First-principles data

| compound | space group | case | theory | mean density of states in a window of roughly ±0.4 eV centred on EF [states/eV per atom] | spin polarization near the Fermi level [%] | total magnetic moment per cell [μB] | highest spin moment of any atom [μB] |
|---|---|---|---|---|---|---|---|
| yttrium gallium telluride (Y₆GaTe₅) | C2/m, #12 | Ti_Y center (site 1 of 2), 1 out of 18 | PBEsol | 0.461 | 6.25 | 1.092 | 0.940 |